{"compound": "fcc-Cu(001)/O/fcc-Cu(001) with an interfacial O areal density of 15.6 nm⁻²", "system": "stacking from bottom to top, close-packed rows parallel", "method": "r2SCAN + Landauer transport", "remark": "this method missed its lab check on sharp joins of pure metals; an idealized interface; it has moments that may be an artifact; a lower structure may exist", "areal resistance [fΩ m²]": 3.88, "R̄ [%]": 81.2, "ballistic Landauer conductance per unit area [×10¹⁵ S/m²]": 0.2093}
{"compound": "Si-terminated NbSi2(10-12) slab with Pt substituted at one Si site 1.9 Å below the surface", "method": "r2SCAN+rVV10 on rescaled rev-vdW-DF2 geometries", "remark": "the same calculation in rev-vdW-DF2 missed its lab check on pure metals", "energy to replace one silicon atom with platinum using the elemental solids as reservoirs [eV]": 0.78, "energy of segregation from the corresponding site 4.1 Å deep to this site (negative if favorable) [eV]": -0.43}
{"compound": "amorphous phase of InGaZnO4 (3 K/ps quench)", "system": "O atom (neighbours Ga at 1.88 Å (which has 4 O), Ga at 2.03 Å (5 O), In at 2.12 Å (5 O); 2.09 Å from the defect) at an O vacancy (charge +2; the missing O was bonded to 1 In, 1 Ga and 2 Zn; nearest metals Ga at 1.9 Å, In at 2.1 Å, Zn at 2.5 Å, Zn at 2.5 Å and In at 3.7 Å)", "method": "r2SCAN ΔSCF", "remark": "not checked against measurements; a learned potential made the glass; without the cell's charged background, about 0.2 eV higher per unit of positive charge", "O 1s BE shift vs. mean O BE of the defect-free film [eV]": 0.35}
{"compound": "monoclinic BaRh2Si2", "space_group": "P2_1/c", "system": "r²SCAN geometry, b < c < a setting", "method": "HSE06 + Boltzmann transport with a constant relaxation time", "remark": "the same calculation in r2SCAN missed its lab check on Hall coefficients for a constant mean free path; the mean Hall coefficient's sign depends on the scattering that is assumed; so anisotropic that a polycrystal's value can lie far from the mean", "orientationally averaged weak-field ordinary Hall coefficient at 295 K [×10⁻¹⁰ m³/C]": -0.144}
{"compound": "diamond cubic silicon", "system": "nearest-neighbor C_Si–O_i pair, charge 0, atom: Si with 1 O at 1.61 Å, 1 C at 1.95 Å and 2 Si at 2.39 Å, 1.6 Å from the defect", "method": "HSE06 ΔSCF on r2SCAN geometries", "remark": "such values missed their lab check; one k-point can split like atoms by about 0.3 eV; the frozen core may make Si's shifts 10 to 20% too large", "ΔEB(Si 2p) relative to the perfect crystal [eV]": 1.19}
{"compound": "tetragonal ordered PtCd0.5Zn0.5", "space_group": "P4/mmm", "system": "monocrystalline with (101) top facet, current flow in the plane of that facet and normal to [010], zero surface specularity", "method": "r2SCAN + a Boltzmann size-effect model", "remark": "not checked against measurements; its bulk resistivity comes from a calculation that missed its lab check", "295 K resistivity of a square nanowire, 5 nm × 5 nm cross-section [μΩ-cm]": 22.2, "295 K resistivity of a square nanowire, 10 nm × 10 nm cross-section [μΩ-cm]": 12.6, "295 K resistivity of a square nanowire, 20 nm × 20 nm cross-section [μΩ-cm]": 7.69}
{"compound": "Ge–Ge bond oxidation by H2O2 in water (Ge(GeH3)(SiH3)(OH)-GeH3 cluster model of SiGe)", "system": "explicit solvation by 3 extra waters, 1 molar etchant, oxidation in more than one elementary step", "method": "r2SCAN-D4/SMD//B3LYP-D4", "remark": "this method missed its lab check; the change with temperature is unreliable; ωB97M-V's barriers for Ge and SiGe are far above those from measured etch rates", "common logarithm of the transition-state theory (TST) rate per bond per second in 1 molar etchant at 80 °C": -4.2}
{"compound": "amorphous InGaZnO_x (In/Ga/Zn molar ratio 2/2/1)", "system": "O atom (bonded to 3 In at 2.04 to 2.11 Å), pristine, quenched model 4", "method": "r2SCAN with semicore states", "remark": "such values missed their lab check; a learned potential made the glass", "¹⁷O C_Q [MHz]": 3.26}
{"compound": "beryllium–argon neutral-atom pair in isolation", "system": "state: lowest found, energy reference: free atoms", "method": "scalar-relativistic PBE0", "remark": "not checked against measurements", "interatomic potential at 0.07 Å [eV]": 9332.5, "interatomic potential at 0.1 Å [eV]": 5549.0, "interatomic potential at 0.125 Å [eV]": 3916.0, "interatomic potential at 0.15 Å [eV]": 2911.5, "interatomic potential at 0.2 Å [eV]": 1785.4, "interatomic potential at 0.25 Å [eV]": 1180.7}
{"compound": "adsorbed cobalt cluster of 2 atoms on clean TiN(100)", "system": "lowest-energy structure found, unreacted with the surface", "method": "r2SCAN+rVV10", "remark": "this method missed its lab check", "energy gain per atom on clustering of isolated adatoms (positive if clustering is favourable) [eV]": 0.56, "energy required to detach a single atom from the cluster onto the bare surface as an isolated adatom [eV]": 1.12, "cohesive energy per atom of the adsorbed cluster, including its bonding to the surface, vs. free atoms (positive = bound) [eV]": 2.89}
{"compound": "product complex of the gas-phase protolysis Ni(CH2CHCH2)Cp + CH3OH → Ni(CH2CHCH2)(CH3O) + CpH", "system": "singlet state", "method": "ωB97X-D3(BJ)", "Ni–C separation for the bond that undergoes scission in the reaction [Å]": 2.18, "nickel-carbon bond order from Mayer analysis for the bond that the reaction breaks": 0.78, "H–O separation for the bond that undergoes scission in the reaction [Å]": 4.56, "hydrogen-oxygen bond order from Mayer analysis for the bond that the reaction breaks": 0.00, "Ni-O bond distance (bond that forms during the reaction) [Å]": 1.82, "MBO of the Ni–O bond that forms in the reaction": 0.74}
{"compound": "cubic molybdenum", "space_group": "Im-3m", "system": "brittle cleavage parallel to the (110) crystallographic plane, bulk interplanar distance at the cut d = 2.23 Å", "method": "RPBE on rescaled r2SCAN geometries", "remark": "not checked against measurements", "relaxed work of separation W_sep in the 1×1 surface cell (both surfaces combined) [J/m²]": 5.25, "unrelaxed cleavage energy (total for both faces) [J/m²]": 5.42, "critical stress σc for rigid cleavage, estimated at the r²SCAN peak-stress opening [GPa]": 35.0}
{"compound": "Ga2O3 (amorphous)", "system": "Ga atom (bonded to 4 O; 2.68 Å from the defect) at an O vacancy holding two H (charge 0; as two H on metals; the missing O was bonded to 3 Ga; nearest metals Ga at 1.6 Å, Ga at 1.8 Å, Ga at 2.7 Å, Ga at 2.8 Å and Ga at 3.4 Å)", "method": "HSE06 on r2SCAN geometries", "remark": "such values missed their lab check; a learned potential made the glass; the sign means little, as η is near 1", "⁷¹Ga quadrupole coupling constant (C_Q) [MHz]": 5.8}
{"compound": "the gas-phase dissociative ionization e⁻ + SeCl(OMe) → SeCl⁺ + OCH3 + 2 e⁻", "method": "PBE0-D3(BJ)//ωB97X-D3(BJ)", "remark": "not checked against measurements", "thermodynamic energy threshold E_thr at 0 K [eV]": 11.47}
{"compound": "amorphous Si3N4 with 4.3 NH2 and 4.3 NH per nm²", "system": "MoO2Cl2 adsorbed on a full inhibitor layer of CF3COOH (bound by CF3COOH + NH2* → C2O2F3* + NH3; 3.4 per nm²), 1.16 nm² cell", "method": "ωB97M-V//r2SCAN+rVV10", "remark": "not checked against measurements; one patch of a glass that a learned potential made; the slab has a lower form", "energy of molecular adsorption, with negative values meaning bound [eV]": -0.82}
{"compound": "a bilayer of WSSe (Se-W-S from the bottom) on WSe2 midway between AbA BaB and AbA CbC stacking", "system": "sites lettered from the bottom, anions in capitals, strained to a common lattice", "method": "rev-vdW-DF2", "remark": "not checked against measurements; sensitive to the choice of valence shells", "energy difference ΔE with respect to the AbA BaB stacking order [meV per unit cell]": 27.21, "spacing of the atomic planes bounding the van der Waals gap [Å]": 3.355}